Simulation summary

| Crystal | System | Method | Remark | Result |
|---|---|---|---|---|
| the gas-phase reaction Zn(C2H5)Br → Zn(C2H5) + Br | - | ωB97M(2)//PBE0-D3(BJ) | not checked against measurements | reaction enthalpy at 298 K 402.3 kJ/mol |
| the gas-phase silylation TiF4 + SiH2Cl2 → Ti(SiHCl2)F3 + HF | - | PBE0-D3(BJ)//ωB97X-D3(BJ) | not checked against measurements | reaction enthalpy at 298 K 185.4 kJ/mol |
| gas-phase reaction Hf(CH3O)3Cp + cyclo[OSiH2OSiH2] → Hf(OSiH2OSiH2OCH3)(CH3O)2Cp | second reactant: a molecular model of a siloxane ring of two Si; surface modeled: silica | PBE0-D3(BJ)//ωB97X-D3(BJ) | not checked against measurements | reaction enthalpy at 298 K -163.9 kJ/mol |
| gas-phase reaction Ti(OMe)3(OtBu) → Ti(OH)(OMe)3 + Me2C=CH2 | - | ωB97M-V//PBE0-D3(BJ) | not checked against measurements | reaction enthalpy at 298 K 73.0 kJ/mol; Gibbs energy of reaction at 298 K and 1 bar 17 kJ/mol; Gibbs energy of reaction at 500 K and 1 bar -24 kJ/mol; Gibbs energy of reaction at 700 K and 1 bar -64 kJ/mol |
| the gas-phase reaction Lu(OEt)3 → Lu(OH)(OEt)2 + C2H4 | - | PBE0-D3(BJ) | not checked against measurements | reaction enthalpy at 298 K 71.3 kJ/mol; reaction entropy at 298 K and 1 bar 158 J/(mol K) |
| gas-phase reaction SiEtCl3 → SiHCl3 + C2H4 | - | PBE0-D3(BJ) | not checked against measurements | reaction enthalpy at 298 K 163.2 kJ/mol; reaction entropy at 298 K and 1 bar 147 J/(mol K) |
| gas-phase reaction RhCl(PF3)2 → Rh(PF3)2 + Cl | - | CCSD(T)//PBE0-D3(BJ) | not checked against measurements | reaction enthalpy at 298 K 365.1 kJ/mol |
| the gas-phase reaction cyclo[C(CH2CH3)(SiCl3)CHCHCHCH] → cyclo[C(SiCl3)CHCHCHCH] + C2H5 | - | RPBE//PBE0-D3(BJ) | - | reaction enthalpy at 298 K 223.0 kJ/mol |
| gas-phase oxidative addition Ru(C2H5)Cp(CO) + HCl → RuH(C2H5)CpCl(CO) | - | r2SCAN-D4//ωB97X-D3(BJ) | the same calculation in ωB97M-V missed its lab check on transition metals' reaction enthalpies; a species has a lower, rearranged form | reaction enthalpy at 298 K -54.1 kJ/mol |
| H + RuCl2(CO)3 → HCl + RuCl(CO)3 (abstraction, gas phase) | - | r2SCAN-D4//ωB97X-D3(BJ) | the same calculation in ωB97M-V missed its lab check on transition metals' reaction enthalpies | reaction enthalpy at 298 K -112.7 kJ/mol |
| gas-phase reaction Sn(iPr)Cl3 → SnHCl3 + propene | - | CCSD(T)//PBE0-D3(BJ) | not checked against measurements | reaction enthalpy at 298 K 124.9 kJ/mol |
| gas-phase reaction CH3CH(CH3)CH(CH3)CH3 → 2 CH3CHCH3 | - | rev-vdW-DF2//PBE0-D3(BJ) | not checked against measurements | reaction enthalpy at 298 K 328.1 kJ/mol |